Computed values

When Al₂Ni (P3̄m1) (-0.8% [0001] uniaxial strain) is calculated with PET-MAD-S 1.6 (machine-learned potential), the cell volume per atom is 13.4 Å^3/atom.
When CoSi (F-43m) is calculated with DFT-PBE, the average DOS within approximately ±0.2 eV of the Fermi level is 0.514 states/eV per atom, the average vF is 5.619 10⁵ m/s and the energy difference ΔE with respect to the P213 phase is 980.4 meV atom⁻¹.
When Cd₄Co₃ (C2/m) is calculated with PET-OMat-S (machine-learned potential), the heat of formation is 0.29 eV per atom.
We ran MACE-MPA-0 (machine-learned potential) on O₆PbSr₂Ti (P4/mmm) and found that its cell volume per atom is 13.9 Å^3/atom.